Q: What does r2SCAN + Landauer transport give for Sc at a (11-21)[1-100] STGB in hcp Ru (replacing Ru, 4.77 solute atoms per nm²) (remark: this method missed its lab check on pure metals' clean boundaries; may not be converged)?
A: The additional specific resistance due to the solute is 0.283 fΩ m², the area-normalized resistance is 0.679 fΩ m², the average electron reflection coefficient is 51.6 % and the Landauer–Büttiker conductance per unit area is 0.7600 ×10¹⁵ S/m².

Task: estimate the rev-vdW-DF2 result for SiOC(CH3)(CHC(CH3)(O))/Mo(110) (remark: some starts fell apart, so it may be short-lived).
Answer: closest C(ads)–Mo(surf) contact 2.22 Å, closest O(ads)–Mo(surf) contact 2.17 Å, closest Si(ads)–Mo(surf) contact 2.49 Å, longest C-C bond length in the adsorbate 1.51 Å, d_max(C-O) within the adsorbate 1.45 Å and d(O–Si) in the adsorbate 1.99 Å

Q: What does HSE06 ΔSCF on r2SCAN+rVV10 geometries give for an N atom (bonded to C and N) of intact adsorbed 1,2,4-triazole on dehydrated a-SiO2 (strained, exposed Si sites, 1.4 free OH nm⁻²) (θ = 0.69 nm⁻²) (remark: its lab check passed, but had no case like this; one small patch, and a learned potential made the glass; the surface is metastable, as it has a lower form; less sure, as electrons probably drifted into a level that the hole pulls down)?
A: The N 1s XPS peak position on a binding-energy scale zeroed at the adsorbate-free surface's vacuum level and calibrated with one measured line is 407.37 eV.

Q: What does LAK on r2SCAN geometries give for SiGe (space group F-43m) doped with Al to 1.5×10²¹ cm⁻³ (6.25% substitution of Ge) (atomically ordered alloy, neutral dopants on a regular lattice, r2SCAN cell of the dopant-free crystal, SOC off) (remark: not checked against measurements)?
A: The shift of the valence band maximum on doping, referenced to the host atomic cores is 0.170 eV, the remaining spectral weight at the top of the valence band is 95 %, the Al-projected weight of the valence-band edge is 3.7 %, the doping-induced conduction band edge shift (aligned at the host cores) is 0.095 eV, the spectral weight PKm(k) of the conduction band edge state is 98 % and the proportion of the CBM wavefunction residing on Al is 1.7 %.

Task: estimate the rev-vdW-DF2//r2SCAN+rVV10 result for the reaction O-H* + SiH2Cl2 → O-SiH2Cl* + HCl on amorphous Al2O3 with 7.2 OH/nm² (1.11 nm² supercell) (remark: r2SCAN+rVV10 missed its lab check on barriers; includes a surface proton's move; one patch of a glass that a learned potential made; other bonds change too; the saddle covers only part of the step; the slab has a lower form).
Answer: ETS − EIS, with the adsorbed state as initial state (IS) 0.21 eV

Q: What does r²SCAN give for cleavage on the (310) plane of RuAl (space group Pm-3m) (cut between atomic planes 0.94 Å apart, with Ru and Al outermost on both sides) (remark: r2SCAN probably overstates the clean faces' magnetism)?
A: The cohesive stress at a rigid separation of 0.15 Å is 17.7 GPa, the cohesive stress at a rigid separation of 0.3 Å is 28.5 GPa, the cohesive stress at a rigid separation of 0.45 Å is 34.3 GPa, the cohesive stress at a rigid separation of 0.6 Å is 35.8 GPa, the cohesive stress at a rigid separation of 0.8 Å is 34.7 GPa and the cohesive stress at a rigid separation of 1.05 Å is 30.4 GPa.

Task: estimate the r2SCAN-D4//ωB97X-D3(BJ) result for the gas-phase dissociation SeMe(CF3) → Se(CF3) + CH3 (remark: not checked against measurements).
Answer: D_0 2.64 eV

Q: What does r2SCAN with semicore states give for a Ga atom (bonded to 4 O at 1.83 to 1.89 Å) in amorphous InGaZnO4 of low density (4.75 g/cm³) (defect-free, quenched sample 8) (remark: such values missed their lab check; a learned potential made the glass)?
A: The ⁷¹Ga C_Q is -19.3 MHz.